Computed values

The point defect Sn_Zr in ZrHg3 in Pm-3m, no. 221 (1 in 8) was studied in PET-OMat-S (machine-learned potential), where its ΔE_sub equals 0.81 eV.